First-principles data

crystal & space group & case & method & remark & result \\
\hline
Si3Ge (space group P-4m2) in which N replaces 6.25% of the Ge atoms (7.5×10²⁰ cm⁻³) & - & ordered alloy, periodic array of neutral dopants, at the undoped r2SCAN lattice, site symmetry m, no spin-orbit coupling & TASK on r2SCAN geometries & not checked against measurements; another form is close in energy, and other methods may prefer it & net magnetic moment per dopant 1 μ_B; spin magnetic moment at the N site 0.05 μ_B; spin magnetic moment on the atoms coordinating N 0.28 μ_B \\
a free-standing (0001) film of 6 cation layers cut from wurtzite (P63mc) AlN & - & 2×2 cell, with 3 × (OH⁻ added on the positive face and H⁺ added on the negative face) per 33 Å² cell & LDA on r2SCAN+rVV10 geometries & not checked against measurements & surface energy σ (mean of both faces, relative to the crystal and free H2O at 0 K) -0.23 J/m²; formation energy from bulk wurtzite (P63mc) and free H2O molecules at 0 K -39.6 meV per cation; formation energy per pair of surface charges from the clean film and H2O (negative when energetically favoured) -5.462 eV \\
amorphous SiO2 with 4.1 OH/nm² & - & tricarbonyl(trimethylenemethane)ruthenium adsorbed on a full inhibitor layer of 2,2,6,6-tetramethyl-3,5-heptanedione (enol) (bound by Hthd + OH* → C11H19O2* + H2O; 1.4 per nm²), less one molecule per cell,, 1.45 nm² surface unit cell, gas-phase pressure of 10 Pa & transition-state theory on optB88-vdW//r2SCAN+rVV10 & not checked against measurements; one patch of a glass that a learned potential made; the slab has a lower form; with estimated vibrations & log10(θ) at adsorption-desorption equilibrium for the intact molecule, 250 °C, reactions ignored -4.5 \\
beta-gallia & C2/m & Ga-site vacancy, charge +1, spin 1, on the Ga site with 4 O at a mean 1.84 Å, about C1 symmetry, nucleus: Ga with 6 O at 1.90 to 2.12 Å, 1.97 Å from the atom with the most spin & r2SCAN on HSE06 geometries & a lower, rearranged state exists; the state is in doubt & nuclear quadrupole coupling constant (NQCC) of gallium-69 17.3 MHz; integrated spin magnetization in the atom's Voronoi volume -0.007 electrons \\
vacuum-separated HfO2 (111) slab containing 5 cation planes and constructed from the cubic structure (space group Fm-3m) & - & clean surface, symmetry-constrained & PBEsol on r2SCAN+rVV10 geometries & not checked against measurements; keeps its phase only while its symmetry is held & surface energy σ (mean of both faces) 1.04 J/m²; energy above the bulk monoclinic (P21/c) polymorph 489.6 meV per cation; abs(E_vac(top face) − E_vac(bottom face)) 0.00 eV \\
wurtzite AlN with Mg on 16.7% of the cation sites and Ti on 16.7% of the cation sites & - & (0001) film at +2% biaxial strain, one quasi-random Al32Mg8Ti8N48 cell & LDA & not checked against measurements & c-axis longitudinal acoustic velocity with piezoelectric stiffening 8.47 km s⁻¹ \\
AlH(CH3)F adsorbed on the Al-terminated Al3Ta(110) surface & - & - & rev-vdW-DF2 & this method missed its lab check & adsorption energy, with more negative values meaning stronger binding -2.02 eV; formation energy (reference phases: Al(s), CH4(g), HF(g), H2(g)) -2.30 eV \\
H-occupied O vacancy in amorphous In-Zn oxide with In:Zn = 2:1 & - & site-averaged & r2SCAN + transition-state theory & a learned potential made the glass; not checked against measurements; in r2SCAN it would probably ionise first at some sites & log10 of the hop rate (s⁻¹) for the lowest-barrier jump of metal-bound H to form a hydroxyl, charge state +1, 100 °C -1.4; log10 of the hop rate (s⁻¹) for the lowest-barrier jump of metal-bound H to form a hydroxyl, charge state +1, 250 °C 2.7; log10 of the hop rate (s⁻¹) for the lowest-barrier jump of metal-bound H to form a hydroxyl, charge state +1, 400 °C 5.1 \\
gaseous SbH2(NCO) & - & name: dihydrido(isocyanato)antimony & CCSD(T)//ωB97X-D3(BJ) & not checked against measurements & first vertical ionization energy 9.84 eV; adiabatic IP 9.43 eV; adiabatic electron affinity (AEA) 0.84 eV; VDE (anion) 2.16 eV \\
4H-carborundum & - & vacancy–O complex (V(Si)–O(C)), 4H polytype, C(h) and Si(k) sites, q = -1, S = 1/2, ~C1 & r2SCAN on HSE06 geometries & - & spin population summed over all C atoms 0.95 electrons; spin population summed over all O atoms 0.00 electrons; spin population summed over all Si atoms 0.04 electrons \\
GaH(PH3) → Ga(PH3) + H (gas phase) & - & - & CCSD(T)//ωB97X-D3(BJ) & not checked against measurements & bond dissociation energy at 0 K 2.83 eV \\
Si2H6(a) + F(a) → SiH3SiH2(a) + HF(a) on NbSi2(10-12) (Si-terminated) & - & - & harmonic transition-state theory on optB88-vdW//rev-vdW-DF2 & the same calculation in rev-vdW-DF2 missed its lab check on barriers & log10 of the site-normalized forward rate constant in s⁻¹ at unit coverages, 200 °C -2.6; log10 of the site-normalized forward rate constant in s⁻¹ at unit coverages, 300 °C 0.3; log10 of the site-normalized forward rate constant in s⁻¹ at unit coverages, 400 °C 2.3; log10 of the site-normalized backward rate constant in s⁻¹ at unit coverages, 300 °C 6.5 \\